## AgCu (P4/mmm)
BEEF-vdW results
remark: without LO-TO splitting
highest-frequency Γ mode without LO–TO splitting: 184 cm^-1

## SnS₂, two-dimensional crystal
GGA-PBEsol results
remark: without LO-TO splitting
highest-frequency Γ mode without LO–TO splitting: 356 cm^-1

## Y₃Ni₃Sn (Cmcm)
r²SCAN results
remark: without LO-TO splitting
highest-frequency Γ mode without LO–TO splitting: 221 cm^-1

## Sc2Ru3Co (R-3m)
LDA results
remark: without LO-TO splitting
highest-frequency Γ mode without LO–TO splitting: 325 cm^-1